Calculated properties

Q: What does DFT-PBEsol give for the band of the symmetric C-H stretch of CH3 bonded to Si (2 modes per cell) at the reacting site after the step O-H* + SiMe3(OMe) → O-SiMe2(OMe)* + CH4 on (101)-oriented alpha-cristobalite SiO2 with 4.9 Q3 Si-OH surface sites per nm² (computational cell 1.6 nm² in area) (remark: the product may have lower forms)?
A: The avg. bond length (stretching bonds) is 1.103 Å.

Q: What does HSE06 (relaxed in HSE06) give for chlorine substituting for oxygen in amorphous InGaZnO4 generated with a cooling rate of 270 K/ps (mean of the values at the individual sites) (remark: a learned potential made the glass; not checked against measurements; a lower hop is often missed; one hop doesn't show how mobile it is; the sites that gave a value needn't be typical)?
A: The minimum migration barrier for a single Cl hop in the +1 charge state is 1.80 eV.

Task: estimate the HSE06 (relaxed in HSE06) result for oxygen vacancy (V_O) in amorphous indium germanium oxide with In:Ge = 5:1 (mean of the values at the individual sites) (remark: a learned potential made the glass; not checked against measurements).
Answer: Em,min for one vacancy hop, q = +2 0.63 eV

Q: What does DD-PBE0 on HSE06 geometries give for S on Ge's site next to Si on Ge's site in diamond-cubic Ge (Fd-3m) (at the measured lattice, charge +1, spin 1/2, about Cs symmetry, nucleus: Ge with 4 Ge at 2.44 to 2.45 Å, 3.92 Å from the atom with the most spin)?
A: The local spin population from Voronoi analysis is 0.032 electrons.

Task: estimate the PBEsol on HSE06 geometries result for Re on Si's site in 4H-SiC (P63mc) (4H polytype, charge 0, spin 1/2, on the hexagonal site of Si, about Cs symmetry, nucleus: Si with 4 C at 1.86 to 1.89 Å, 3.11 Å from the atom with the most spin) (remark: a mean over unlike nuclei or directions).
Answer: local spin population from Voronoi analysis 0.018 electrons

Q: What does ωB97M(2) with measured sublimation enthalpies give for the reaction [Al(CH3)2Cl]2(g) + 1/3 [CuI]3(g) → Cu(s) + Al(CH3)2I(g) + Al(CH3)Cl2(g) + CH3(g) (remark: the same calculation in ωB97M-V missed its lab check)?
A: The enthalpy change of the reaction at 298 K is 2.67 eV.

Task: estimate the harmonic transition-state theory on r²SCAN+rVV10//rev-vdW-DF2 result for the reaction Rh(EtCp)(CO)2* → Rh(cyclo[C(CHCH3)CHCHCHCH])(CO)2* + H* on Rh(111) precovered with 1.3 (EtCp) per nm² (slab area 1.57 × 10⁻¹⁴ cm² per cell) (remark: the same calculation in rev-vdW-DF2 missed its lab check on clean surfaces' barriers; the slab's lower magnetic state isn't used; may be too fast, as any rise to the separated fragments isn't counted).
Answer: log10 of the forward rate coefficient in s⁻¹ at 200 °C 8.1, log10 of the forward rate coefficient in s⁻¹ at 300 °C 8.9, log10 of the forward rate coefficient in s⁻¹ at 400 °C 9.4 and decadic logarithm of the reactive sticking coefficient at 300 °C in the absence of blocking by the layer 0.0

Q: What does DFT (r2SCAN) give for an O atom (bonded to 3 In and 1 Zn; 3.03 Å from the defect) at interstitial H (charge +1; as a hydroxyl; nearest metals In at 2.7 Å, In at 2.8 Å, Zn at 2.8 Å, In at 2.9 Å and In at 3.1 Å) in amorphous In-Zn-O with In:Zn = 2:1 (remark: such values missed their lab check; a learned potential made the glass; the sign means little, as η is near 1)?
A: The C_Q (e²qQ/h) of ¹⁷O is -2.58 MHz and the η (EFG) is 0.98.